Simulation summary

At the r2SCAN level, Li2AuCl3 (space group R-3m, #166) shows an enthalpy of formation of -1.5 eV/atom.